First-principles data

Rh_2 on Si(111):CH₃, one CH₃ per outermost Si atom, lowest in energy among the flat-lying isomers
functional: r2SCAN+rVV10
remark: may include a change of the surface itself; an atom lies within the surface; the lowest form lies wholly beneath the top layer
shortest Rh-Rh distance in the cluster: 3.29 angstrom
distance to the nearest surface Si atom: 2.25 angstrom
Bader net charge on the supported cluster (positive = electron-deficient): -1.88 e
μ_spin(cluster), Hirshfeld: 0.0 Bohr magnetons
adhesion energy from a single-point free-cluster reference at the supported geometry (positive if bound): 9.06 eV